Calculated properties

Calculations on cleavage fracture on a (111) plane decorated with Sn_Ir substitutional defects in Ir (iridium) in #225 (3.91 Sn atoms/nm² (1 per 4 primitive surface cells), charge-neutral supercell, cleaved between atomic layers 2.22 Å apart) with DFT (r2SCAN) (remark: not checked against measurements) yield a change in the work of rigid separation from the pure host value, per tin atom of -1.23 eV, a peak tensile stress in unrelaxed cleavage of 35.7 GPa and a peak traction change Δσ_max/σ_max,0 relative to the pure crystal of -16.0 %.
Calculations on the Ru/o-HfO2/Ru stack in short circuit ((111)-oriented Pca2_1 film, (0001)-oriented metal) (6 cation planes thick, hcp Ru strained to fit the film, abrupt single-domain model, polarization counted from cubic fluorite, with 1/2 O added and 1/2 H added for each outermost cation at its top interface, polarized away from the top interface) with PBEsol on r²SCAN+rVV10 geometries (remark: the same calculation in HSE06 missed its lab check) yield an n-type SBH (polarization away from the interface) of 2.21 eV, an electron barrier height for polarization directed toward the interface of 2.04 eV, a hole Schottky barrier height with polarization pointing away from the interface of 2.13 eV and a φ_Bp at the interface where P points from the film into the electrode of 2.31 eV.
Calculations on As at an interstitial site (As_{i}) in InAlP2 in #115 with DFT (r2SCAN) yield a Q_Bader(As), q = +3 of 0.35 e, a Q_Bader(As), q = +1 of -0.18 e, a Q_Bader(As), q = 0 of -0.81 e and a Q_Bader(As), q = -1 of -1.04 e.
Calculations on one impact of a neutral 80 eV Ar atom on (0001)-oriented graphite (normal impact on a slab at 0 K, aimed 0.1 Å off center in the widest gap between top atoms, with top C atoms 1.32 and 1.36 Å off the incident axis, signed depth from the topmost host atom, negative outward) with r²SCAN molecular dynamics (remark: one trajectory, not a mean) yield a nearest-neighbor distance of the projectile at t = 20.2 fs of 1.61 angstrom, a nearest-neighbor distance of the projectile at t = 26.8 fs of 1.69 angstrom, a nearest-neighbor distance of the projectile at t = 149 fs of 1.69 angstrom, a nearest-neighbor distance of the projectile at t = 324 fs of 2.91 angstrom, a nearest-neighbor distance of the projectile at t = 506.3 fs of 2.91 angstrom and a nearest-neighbor distance of the projectile at t = 699.1 fs of 3.11 angstrom.
Calculations on interstitial O near the interfaces of Hf0.5Zr0.5O2 on an interfacial SiO2 layer on Si(001) (0.6 Å into Si, measured from interface 1, the upper (001) Si face in contact with SiO2, 2 Si bonds (q = 0), 2 Si bonds (q = -2)) with DFT (r2SCAN) (remark: one site in one model; shallow levels aren't counted; the defect moves or rebonds away from this site) yield a defect charge stable across the Si bandgap of 0.00 e.
With rev-vdW-DF2, we obtain for an ordered monolayer of the amine C8H19N (R-NH2 → RNH2*, R = octyl) on unmodified titanium (0001) (surface density 4.49 molecules per nm², 1 in each cell) (remark: not checked against measurements; r2SCAN+rVV10's magnetism here may be an artefact; without spin, though the layer may be magnetic) an energy of reaction per attached molecule starting from the unfunctionalised substrate and the gas (negative if downhill) of -1.69 eV and an energy change per unit area on reaction of the gas with the uncoated surface (negative if energy is released) of -7.6 eV/nm².
With r²SCAN on HSE06 geometries, we obtain for the vacancy-W pair (VO–WHf) in m-hafnia (charge state -1, total spin 3/2, O site with CN = 3 (avg. O–Hf 2.08 Å), point group ≈ C1) a summed spin population Σρ(Hf) of 0.27 electrons, a summed spin population Σρ(O) of 0.62 electrons and a summed spin population Σρ(W) of 2.10 electrons.
Calculations on one bromine atom captured by a single vacancy in Ta (tantalum) in #229 with r²SCAN+rVV10 on rescaled r²SCAN geometries (remark: not checked against measurements) yield a common logarithm of the vacancy content per matrix atom that puts half of the Br in Br–vacancy complexes at 100 °C of -68.5, a common logarithm of the vacancy content per matrix atom that puts half of the Br in Br–vacancy complexes at 400 °C of -38.8 and a common logarithm of the vacancy content per matrix atom that puts half of the Br in Br–vacancy complexes at 800 °C of -25.0.
Calculations on polar orthorhombic (Pca21) Hf0.5Zr0.5O2 with La on 3.12% of the cation sites and H on 1.56% of the anion sites (stress-free, one quasi-random Zr16Hf15LaO63H cell, uniform polarization reversal with oxygen crossing the cation planes, through Pbcm) with HSE06 on r²SCAN+rVV10 geometries yield a calculated bandgap (at the transition state) of 5.5 eV.
Calculations on the reaction 2 WOCl4(g) + 3 HCHO(g) → W(s) + WO2Cl2(g) + 3 CO(g) + 6 HCl(g) with CCSD(T) with measured sublimation enthalpies yield a ΔH_rxn(298 K) of 0.67 eV.
Calculations on Al(EtCp)Cl2 adsorbed on Al-terminated Ni2Al3(10-11) with RPBE//rev-vdW-DF2 (remark: the same calculation in rev-vdW-DF2 missed its lab check on binding energies) yield a harmonic free energy of adsorption at 10 Pa and 200 °C of 0.03 eV, a harmonic free energy of adsorption at 10 Pa and 300 °C of 0.30 eV and a harmonic free energy of adsorption at 10 Pa and 400 °C of 0.57 eV.
With DFT (r2SCAN), we obtain for B on Si's site next to C on Si's site in β-Si3N4 in P63/m (net spin 2 μB at charge +1 and 1 μB at charge 0, in a metastable form at charge 0) (remark: this method missed its lab check) a transition level ε(+/0) measured from the VBM of 0.31 eV and a transition level ε(+/0) measured down from the CBM of 4.68 eV.
Calculations on AlN with dual cation substitution by Mg (8.33%) and Ti (8.33%) in the layered-hexagonal (h-BN-type) phase, layers held planar (ε_xx = ε_yy = +3% referred to the wurtzite phase's (0001) plane, one SQS realization, Al40Mg4Ti4N48) with HSE06 on r²SCAN+rVV10 geometries (remark: not checked against measurements) yield a relative energy (wurtzite film = 0) of 122.2 meV per formula unit.
With HSE06 + one-dimensional multiphonon theory, we obtain for a Rh-for-In substitution (RhIn) in InP (indium phosphide) (total magnetization (μB): 1 for q = +1, 2 for q = 0) (remark: the spin is unsure; from an extrapolated curve; such values missed their lab check badly, and real capture can be far faster) a σ_p(T = 300 K) for direct multiphonon capture of a hole at a defect of charge 0 of 2.2e-16 cm², a σ_p(T = 150 K) for direct multiphonon capture of a hole at a defect of charge 0 of 2.2e-17 cm², a σ_p(T = 450 K) for direct multiphonon capture of a hole at a defect of charge 0 of 7.4e-16 cm², a hole capture coefficient C_p at 300 K by direct multiphonon capture, initial charge state 0 of 3.1e-09 cm³/s and a thermal activation energy of σ_p near 300 K, hole capture by the defect in charge state 0 of 0.09 eV.
With DFT (r2SCAN), we obtain for an O vacancy holding two H (charge +2) in amorphous InGaZnO_x (In/Ga/Zn molar ratio 4/1/1) (remark: not checked against measurements; a learned potential made the glass; with the core hole its sign may differ; some sites aren't minima in HSE06; some sites include a lasting rearrangement of the glass) a spread (1σ) of the initial-state O 1s BE shift among 7 sites, each the average over O within 4 Å of the defect not in hydroxyls, relative to the same atoms in the defect-free structure of 0.06 eV.
With HSE06-D3(BJ)//r²SCAN+rVV10, we obtain for the etch step (*As)2(*AsBr)InBr → the surface without it + InBr(g) (InBr leaving; once the site has reacted with 1 Br2) on clean InAs(110) (simulation cell with a 1.57 nm² cross-section parallel to the surface) (remark: not checked against measurements; the products lie above the transition state; the saddle covers only part of the step) an activation energy E_a of 2.29 eV and a highest overall barrier between any state and a later state, with the desorption step counted of 2.84 eV.